Simulation summary

| Compound | Symmetry | Method | Volume [Å³ per atom] |
|---|---|---|---|
| AsCaMgPSr | Cmc2₁, orthorhombic | DFT-LDA | 24.4 |